| crystal | space group | theory | bulk modulus [GPa] |
|---|---|---|---|
| IrCo3Te8 | C2/m | rVV10 | 53 |
| ZrH2S2 | C2/m | r2SCAN+D3(BJ) | 19 |
| Ni1 Y1 Zn4 | #187 | MACE-MPA-0 (machine-learned potential) | 91 |
| Al3 Hf2 W1 | #166 | MACE-MPA-0 (machine-learned potential) | 146 |
| Al1 In1 S2 | #140 | DFT-PBEsol | 40 |
| Ni1 Ru1 Si2 Sr2 | #115 | DFT-r2SCAN | 39 |
| CaTi2Ga4 | I4/mmm | DFT-PBEsol | 89 |
| Co1 F6 Mg1 Na2 | #146 | CAM-B3LYP | 81 |
| S4 Sn1 Ti1 | #74 | PET-MAD-S 1.6 (machine-learned potential) | 46 |
| Pt1 Ru1 W2 | #139 | DFT-PBEsol | 334 |
| Mg1 Pd3 Sr3 | #63 | DFT-r2SCAN | 46 |
| Ag1 Al1 In4 Te8 | #111 | DFT (LDA) | 36 |
| Fe2 Sb3 | #167 | PET-OMat-S (machine-learned potential) | 108 |
| Ba3 Fe1 O9 Ta2 | #164 | DFT-PBEsol | 156 |
| TaCoCuAl | P4mm | MACE-MPA-0 (machine-learned potential) | 181 |
| Al3 As1 Bi1 Ga1 P2 | #8 | vdW-DF2 | 52 |